Computed values

## α-cristobalite SiO2(101) surface with 4.9 single silanol groups per nm², O atom (in C4H9O2Sb; bonded to C and Sb; accepting an H bond from O; one of 2 alike) of the adsorbed product of the step O-Sb(OEt)2* + H → O-Sb(OEt)(OCHMe)* + H2 (earlier: Sb(OEt)3 binds at O-H and loses OEt as EtOH), coverage 0.61 per nm²
r2SCAN on r2SCAN+rVV10 geometries results
remark: the product may have lower forms
O Bader charge (ground state): -1.19 e
range of initial-state O 1s core-level shifts among like atoms (max − min): 0.07 eV

## monoclinic ZrO2 (P21/c), C on O's site next to Ga on Zr's site, charge -3, on the O site with 4 Zr at 2.15 to 2.27 Å
r²SCAN results
Bader atomic charge at a single O site (distance to defect centre: 2.3 Å): -1.30 e
Bader atomic charge at a single O site (distance to defect centre: 2.5 Å): -1.32 e
average partial charge from Bader analysis of 2 oxygen atoms 2.6 Å away from the defect center: -1.31 e
Bader atomic charge at a single Zr site (distance to defect centre: 2.7 Å): 2.50 e
Bader atomic charge at a single Zr site (distance to defect centre: 2.8 Å): 2.51 e
Bader atomic charge at a single Zr site (distance to defect centre: 2.9 Å): 2.52 e

## baddeleyite-type HfO2, Lu–Y complex (Lu_Hf–Y_Hf), charge 0, atom: O with 1 O at 1.50 Å, 1 Hf at 2.20 Å, 1 Lu at 2.20 Å and 1 Y at 3.02 Å, 2.2 Å from the defect
r²SCAN results
net Bader charge on O in the ground state: -0.73 e
O Bader charge variation ΔQ with respect to the perfect lattice: 0.57 e

## hydroxylated hexagonal La2O3(0001), with 10.0 OH per nm², surface O atom (bonded to H and 2 La, and to Zr of the adsorbate; 0.1 Å above the adsorbate-free surface's top heavy atom) beside the adsorbed product of the step O-H* + Zr(NMe2)4 → O-Zr(NMe2)3* + HNMe2, coverage 0.83 per nm²
r2SCAN on r2SCAN+rVV10 geometries results
remark: one of several forms of this termination; the surface is metastable, as it has a lower form; the product may have lower forms
O Bader charge (ground state): -1.34 e